We ran r²SCAN on a neutral P vacancy (site 1 of 7) in indium gallium aluminum phosphide (In3GaAl3P7) (#8) (42-atom simulation cell) (remark: doubtful) and found that its total magnetization of the cell is 1 μB.